Computed values

LAK on r2SCAN geometries predicts that an In atom (bonded to 5 O; 3.51 Å from the defect) at an O vacancy holding one H (charge +1; as H on metal; the missing O was bonded to 3 In and 1 Zn; nearest metals In at 1.9 Å, In at 2.5 Å, In at 2.5 Å, Zn at 2.6 Å and In at 3.3 Å) in amorphous mixed oxide of indium, gallium and zinc in the atomic proportions 5:1:3 (remark: such values missed their lab check, which had only other elements; a learned potential made the glass; includes a lasting rearrangement of the glass) has a ¹¹⁵In quadrupolar coupling constant C_Q of -192 MHz.